amorphous InGaZnO4 (cooled at 3 K/ps), O atom (bonded to 1 In and 2 Ga at 1.84 to 2.15 Å), defect-free, quenched sample 5 by LAK on r²SCAN geometries (remark: such values missed their lab check; a learned potential made the glass) → ¹⁷O quadrupolar coupling constant C_Q 1.80 MHz
CHC* dissociation into CH* and C* on Mo(111) by RPBE//rev-vdW-DF2 (remark: not checked against measurements) → reaction energy with each species adsorbed separately 0.44 eV
single oxygen vacancy with an added NH unit near the amorphous HfO2/amorphous In2O3 heterointerface, depth in a-In2O3 = 6.5 Å, relative to interface 1 by r²SCAN (remark: one site in one model; a lower structure may be missing; the passivant doesn't stay bonded at the defect; not checked against measurements) → passivation reaction energy (negative if exothermic) exchanging atoms with N2 molecules and H2 molecules, Fermi level at mid-gap of amorphous In2O3 0.76 eV, passivation reaction energy using NH3 as the source and giving off H2 (negative for exothermic), with EF at mid-gap of amorphous In2O3 1.75 eV
surface-hydroxylated m-HfO2(-111) (2.3 OH_t and 2.3 OH_br per nm²), surface O atom (bonded to 3 Hf, and to Zr of the adsorbate; 1.3 Å below the adsorbate-free surface's top heavy atom) beside reacted ZrCl4 (split into Cl3Zr (on Hf and O) and Cl (on Hf)), surface coverage 0.76 nm⁻² by r²SCAN+rVV10 (remark: other products may be lower) → shortest O–Hf bond length 2.24 Å, maximum O–Hf bond length 2.29 Å, surface–adsorbate O–Zr bond length 2.16 Å
amorphous In-Ga-Zn oxide (In:Ga:Zn = 1:2:1), O atom (bonded to 2 Ga and 1 Zn; to 3 Ga and 1 Zn without the defect; 2.49 Å from the defect) at an O vacancy holding one H (charge +1; as H on metal; the missing O was bonded to 1 In, 2 Ga and 1 Zn; nearest metals Ga at 1.8 Å, Ga at 2.1 Å, In at 2.2 Å, Zn at 2.4 Å and Zn at 3.6 Å) by r²SCAN (remark: not checked against measurements; a learned potential made the glass; without the cell's charged background, about 0.2 eV higher per unit of positive charge; with the core hole its sign may differ) → initial-state ΔBE(O 1s) vs. the O mean in the defect-free film 0.00 eV, O 1s binding energy shift without final-state effects, relative to the same atom in the absence of the defect 0.22 eV
In_3 cluster on the clean TiN(100) surface, lowest-energy flat-lying configuration by r²SCAN+rVV10 → minimum In-In interatomic distance in the cluster 3.06 Å, min. distance to a surface nitrogen atom 2.35 Å, Q_Bader of the cluster -0.04 e, ms of the cluster (Hirshfeld, net) 0.0 μB, adhesion energy relative to the free cluster frozen in its supported geometry (positive = bound) 4.21 eV
methylated a-SiO2 representing SiOCH, with surface densities of 2.8 nm⁻² for Si-CH3 and 1.4 nm⁻² for OH, reaction RuCpEt(CO)2 → Ru(C5H5)Et(CO)* + CO (RuCpEt(CO)2 = dicarbonyl(cyclopentadienyl)(ethyl)ruthenium) at a full inhibitor layer of acetic acid (bound by AcOH + OH* → C2H3O2* + H2O; 0.7 per nm²), supercell area of 1.45 nm² by HSE06-D3(BJ)//r²SCAN+rVV10 (remark: not checked against measurements; one patch of a glass that a learned potential made; the slab may have a lower form) → energy of the adsorbed products relative to the separated reactants 1.32 eV, reaction energy including product desorption, relative to the separated reactants 1.60 eV
(OH + H)/Si(100)-(2×1) (one pair per dimer, all OH on one side of the row), C atom (in C6H10; bonded to 2 C, and to Si of the surface; one of 2 alike) of reacted 3-hexyne (inserted into a surface Si-Si bond), surface coverage 0.85 nm⁻² by r²SCAN ΔSCF on r²SCAN+rVV10 geometries (remark: not checked against measurements; other products may be lower) → core-level C 1s binding-energy shift (relative to C bonded to 2 C in gaseous hexyne) -1.64 eV, initial-state part of the C 1s shift (relative to C bonded to 2 C in gaseous hexyne) 0.93 eV, final-state (screening) part of the C 1s shift (relative to C bonded to 2 C in gaseous hexyne) -2.57 eV
SiH2I2* → SiHI2* + H* on Si-terminated TiSi(210) (b < c < a) by optB88-vdW//rev-vdW-DF2 (remark: the same calculation in rev-vdW-DF2 missed its lab check; it probably has a faster way to split) → Ea from the adsorbed reactant 0.31 eV, transition-state energy referenced to the vapor-phase reactant -1.70 eV
(0001) face of beta-Si3N4 carrying 6.0 NH2 and 6.0 NH groups per square nanometer, etch step (*N)2(*NH)SiH + H2O(g) → (*N)2(*NH)Si(OH) + H2(g) (H2O replacing H), in-plane cell area of 1.50 nm² by transition-state theory on rev-vdW-DF2//r²SCAN+rVV10 (remark: r2SCAN+rVV10 missed its lab check on barriers) → log10 of the rate of passage through the TS in s⁻¹ per free site from the gas-phase reactant at 1 Torr and 25 °C -22.3, log10 of the rate of passage through the TS in s⁻¹ per free site from the gas-phase reactant at 1 Torr and 250 °C -11.8, log10 of the rate of passage through the TS in s⁻¹ per free site from the gas-phase reactant at 1 Torr and 600 °C -6.0, log10 of the rate constant in s⁻¹ for passage from the adsorbed state through the TS at 25 °C -19.6, log10 of the rate constant in s⁻¹ for passage from the adsorbed state through the TS at 250 °C -5.6, log10 of the rate constant in s⁻¹ for passage from the adsorbed state through the TS at 600 °C 1.8
isolated system of one neutral gallium atom and one neutral thallium atom, lowest-energy state found, with respect to the isolated atoms by scalar-relativistic LDA (remark: not checked against measurements) → pair potential V(r) at r = 0.35 Å 8685.3 eV, pair potential V(r) at r = 0.4 Å 5969.5 eV, pair potential V(r) at r = 0.45 Å 4220.2 eV, pair potential V(r) at r = 0.5 Å 3020.3 eV, pair potential V(r) at r = 0.6 Å 1588.5 eV, pair potential V(r) at r = 0.7 Å 893.4 eV
magnesium monoxide, boron-for-magnesium substitution paired with a nitrogen-for-oxygen substitution (BMg–NO), ground-state configuration in each charge state by DD-r²SCAN (remark: not checked against measurements) → V_rel (q = -2, EF = VBM) 15.7 Å^3, relaxation volume at charge -2, Fermi level at the bottom of the conduction band -5.1 Å^3, biaxial strain coefficient of the defect formation energy ((001) plane, tensile positive), lowest value over all orientations, charge state -2, Fermi energy at the valence-band edge -355 meV/%, maximum dE_f/dε over defect orientations for biaxial tensile strain in the (001) plane, q = -2, EF at the VBM -193 meV/%, minimum ∂E_form/∂ε over orientations, uniaxial tension along [110] with lateral relaxation, charge state -2, Fermi level at Ev -167 meV/%, max. dE_f/dε over orientations (uniaxial stress ∥ [110], tensile ε > 0, q = -2, EF = E_VBM) -91 meV/%
In2O3 in the amorphous phase, In atom (bonded to 6 O; 3.47 Å from the defect) at interstitial H (charge +1; as a hydroxyl; nearest metals In at 2.7 Å, In at 2.7 Å, In at 2.8 Å, In at 3.1 Å and In at 3.3 Å) by LAK on r²SCAN geometries (remark: such values missed their lab check, which had only other elements; a learned potential made the glass; includes a lasting rearrangement of the glass) → ¹¹⁵In quadrupolar coupling constant C_Q -312 MHz
NiSi (space group Pnma), Ti on Ni's site by r²SCAN (remark: not checked against measurements) → E_f − E_f,min for Ti sites, Ni-rich limit bounded by zero native defect formation energy 2.10 eV, E_f − E_f,min for Ti sites, Si-rich limit bounded by zero native defect formation energy 0.00 eV, formation energy above that of the most favorable Ti site, for chemical potentials at the middle of their allowed range 0.00 eV
gas-phase NbBr2 fragmenting into NbBr and atomic bromine by B2GP-PLYP-D3(BJ)//ωB97X-D3(BJ) (remark: not checked against measurements) → BDE(0 K) 4.46 eV
Cl segregated to the coincidence interface between Cu(111) and N-terminated wurtzite AlN(000-1), solute coverage 1 atom per 0.72 nm², 13:9 coincidence cell, 13.9° rotation, AlN strained -2.2% and -2.2% by r²SCAN (remark: not checked against measurements; an idealized interface, with no sites tried inside the AlN; the fracture surfaces are metastable; the conductor would break within itself first) → E_seg,FS (solute, bulk Cu substitutional site to Cu fracture surface, negative if bound) -4.16 eV
reaction Ru(CH2CHCHCH2)(PhEt)* + O* → Ru(CH2CHCHCH)(PhEt)* + OH* on Ru(10-11), PhEt: ethylbenzene by optB88-vdW//rev-vdW-DF2 (remark: the same calculation in rev-vdW-DF2 missed its lab check) → Ea relative to separately adsorbed reactants 1.57 eV
the gas-phase dissociative ionization e⁻ + RuCp(allyl) → Ru(allyl)⁺ + Cp + 2 e⁻ by B2GP-PLYP-D3(BJ)//ωB97X-D3(BJ) (remark: not checked against measurements) → thermochemical threshold at 0 K 11.29 eV
pristine (110) facet of W, ordered monolayer of the sulfonic acid C6H6O3S (R-SO3H → RSO3* + ½ H2, R = phenyl), coverage 4.72 molecules nm⁻², 2 per surface cell by rev-vdW-DF2 (remark: this kind of calculation missed its lab check; such tilts were far too large) → mean chain tilt from the substrate normal 1 deg
fluorinated anatase TiO2(101), with 10.3 F per nm², reaction Ti* + 4 F* + 3 CH4(g) → Ti vacancy + TiF(CH3)3(g) + 3 HF(g) at a top Ti atom (originally bonded to 4 O and 2 F), cell area 1.16 nm² by rev-vdW-DF2//r²SCAN+rVV10 (remark: r2SCAN+rVV10 missed its lab check on which materials etch) → energy change of the overall reaction per etched atom 9.59 eV
native copper oxide modeled as Cu2O(100) with 5.6 bridging OH nm⁻², bis(dimethylamino)dimethylsilane adsorbed, supercell area of 1.43 nm² by r²SCAN+rVV10 → dipole moment change per cell upon adsorption (positive end outward = positive) 0.49 e Å, zero-point vibrational energy correction to E_ads 0.07 eV, entropy change upon adsorption within the harmonic approximation, T = 250 °C, p = 1 bar -215 J/(mol K)
zinc-blende GaAs (space group F-43m), Si on As's site next to interstitial H, charge 0 by r²SCAN (remark: such values missed their lab check; one k-point can split like atoms by about 0.3 eV) → ΔEB(As 3d) relative to the perfect crystal (initial state, mean of 2 atoms 3.7 Å from the defect centre) 0.12 eV, As 3d EB(defective) − EB(pristine) in the initial-state picture for an atom 3.8 Å from the defect centre 0.13 eV, ΔEB(As 3d) relative to the perfect crystal (initial state, mean of 4 atoms 4.0 Å from the defect centre) -0.03 eV, ΔEB(As 3d) relative to the perfect crystal (initial state, mean of 3 atoms 4.4 Å from the defect centre) -0.08 eV
amorphous In-Zn-O with In:Zn = 1:1, O atom (neighbours Zn at 1.96 Å (which has 4 O), In at 2.04 Å (5 O), In at 2.14 Å (5 O); 3.66 Å from the defect) at an O vacancy holding two H (charge +1; as two H on metals; the missing O was bonded to 2 In and 1 Zn; nearest metals Zn at 1.8 Å, In at 2.1 Å, In at 2.2 Å, In at 3.2 Å and In at 3.4 Å) by HSE06 on r²SCAN geometries (remark: a learned potential made the glass; the structure isn't a minimum in HSE06; this form is never the stable one in HSE06) → oxygen-17 isotropic hyperfine coupling (HFC) -5.7 MHz, principal ¹⁷O HFCC (smallest in magnitude) 1.8 MHz, intermediate-magnitude principal value of the ¹⁷O hyperfine tensor 2.1 MHz, largest-magnitude principal value of the ¹⁷O hyperfine tensor -21.1 MHz
non-crystalline In–Ga–Zn oxide with [In]:[Ga]:[Zn] = 2:1:1, In atom (bonded to 6 O; to 5 O without the defect; 3.16 Å from the defect) at interstitial H (charge -1; as H on metal; nearest metals In at 1.8 Å, Ga at 2.4 Å, In at 2.6 Å, In at 3.2 Å and Zn at 3.4 Å) by r²SCAN (remark: such values missed their lab check, which had only other elements; a learned potential made the glass; usually not the lowest form at this charge; includes a lasting rearrangement of the glass) → ¹¹⁵In quadrupolar coupling constant C_Q -144 MHz, quadrupolar asymmetry parameter ηQ 0.62
OAc⁻ + Li DEA channel of gaseous Li(OAc) by B2GP-PLYP-D3(BJ)//ωB97X-D3(BJ) (remark: not checked against measurements) → thermochemical threshold at 0 K 1.96 eV
splitting of chemisorbed SiHBr3 into adsorbed SiBr3 and a hydrogen adatom on Si-terminated C54-type TiSi2(111) by rev-vdW-DF2 (remark: this method missed its lab check; no saddle, as the path falls straight to the products; the top lies below the separated reactants or products) → Ea along the proposed path (from the adsorbed reactant) -0.06 eV, highest energy on the proposed pathway, relative to the vapour-phase reactant -0.52 eV
initially clean NiAl(110) after adsorption of 4.3 I atoms per nm², reaction I(g) → I(surface), cell area 0.92 nm² by rev-vdW-DF2//r²SCAN+rVV10 (remark: r2SCAN+rVV10 missed its lab check) → coverage-averaged reaction energy, 0 → this coverage -2.73 eV
iridium monosilicide (space group #62), iridium-site vacancy (VIr) by r²SCAN (remark: not checked against measurements; the perfect crystal would probably distort at 0 K; a lower path may exist; the crystal distorts easily, so it may depend on the cell) → ΔVm along a 2.0 Å^3, Vineyard prefactor for migration along a 3.4 THz, modulus of the transition state's imaginary vibrational frequency for the jump along the a axis 1.8 THz
amorphous SiO2 on amorphous InGaZnO4, O atom (bonded to 1 Si at 1.59 Å and 1 In at 2.00 Å with an angle of 144°; 2.6 Å from the defect's centre; 1.1 Å into the amorphous SiO2 from the interface) at an O vacancy (charge +2; 1.3 Å into the amorphous InGaZnO4 from the interface) in a stack by PBEsol ΔSCF on HSE06 geometries (remark: atoms' shifts narrowly missed their lab check; one small model of the interface; includes a wider rearrangement of the stack; atoms move off their sites) → core-hole screening contribution to the O 1s shift with respect to the same atom in the absence of the defect -0.10 eV
F/IrAl(110) (Al–Ir-terminated surface), fluorine coverage of 2.0 nm⁻², most stable position by RPBE on rescaled rev-vdW-DF2 geometries (remark: the same calculation in rev-vdW-DF2 missed its lab check on pure metals; has an imaginary mode, so a lower structure may lie near) → adsorption energy (F taken from gaseous HF minus ½ H2, negative if exothermic) -0.58 eV
the aqueous reaction Si(NH2)3(NHSi(OH)3) + H2O → Si(OH)(NH2)3 + Si(OH)3(NH2), undissociated molecules at 1 mol/L in pure water, no explicit solvent by LC-ωPBE-D3(BJ)/SMD//B3LYP-D4 (remark: checked against only a few measurements) → change in Gibbs energy on reaction at 25 °C -33.9 kJ mol⁻¹
one iron atom on an unsupported 1H-phase MoS2 monolayer with one sulfur vacancy on the upper side, adatom arriving from the upper side, at its relaxed position, 80-atom periodic layer by HSE06+rVV10 on r²SCAN+rVV10 geometries → energy of the highest occupied state referenced to the atom-side vacuum level -5.44 eV, lowest unoccupied eigenvalue aligned to the electrostatic vacuum potential on the atom's side -4.50 eV